compound & case & functional & remark & result \\
\hline
zinc-blende gallium arsenide & substitutional oxygen impurity at the arsenic site, q = +1 & DFT (r2SCAN) & such values missed their lab check, which had only other elements; one k-point can split like atoms by about 0.3 eV & initial-state contribution to the Ga 2p XPS binding-energy shift from the pristine crystal, averaged over 3 atoms 2.0 Å from the defect centre 0.80 eV; initial-state Ga 2p core-level shift ΔE$_{B}$ with respect to the perfect crystal for the atom at 3.4 Å from the defect centre 0.90 eV; initial-state contribution to the Ga 2p XPS binding-energy shift from the pristine crystal, averaged over 2 atoms 4.3 Å from the defect centre 0.09 eV \\
bare TiN(100) & ordered monolayer of the carboxylic acid C9H18O2 (R-COOH → RCOO* + ½ H2, R = octyl), 3.74 molecules per nm², 1 per cell & rev-vdW-DF2 & this kind of calculation missed its lab check; such changes were mostly too negative & work function change upon coating 0.15 eV \\
one V adatom on free-standing monolayer h-BN with a tetravacancy (one N and its three neighbours removed) whose 6 rim atoms each hold one H & - & r²SCAN+rVV10 & this method missed its lab check & binding energy at the most stable site, relative to the free atom (positive = bound) 0.70 eV; E$_{TS}$ − E$_{free}$ atom for penetration through the sheet 0.22 eV; most favorable site energy measured from bulk vanadium 4.21 eV; E$_{f}$ of the penetration transition state (μ_V = bulk V) 5.13 eV; energy change from an adatom on the pristine sheet to the most stable site -0.04 eV; transition-state energy of through-layer migration, adatom on the pristine layer as reference 0.89 eV \\
α-gallium oxide & substitutional gold impurity at the gallium site, atoms exchanged with reservoirs of the pure elements & hybrid DFT (HSE06) & not checked against measurements & formation energy (E$_{F}$ = E$_{g}$/2) 7.27 eV; favored charge state for the Fermi level at the gap center 1 e; charge-state +2 formation energy (E$_{F}$ at the VB maximum) 3.06 eV; charge-state +1 formation energy (E$_{F}$ at the VB maximum) 4.95 eV; charge-state 0 formation energy (E$_{F}$ at the VB maximum) 7.28 eV; charge-state -1 formation energy (E$_{F}$ at the VB maximum) 10.46 eV \\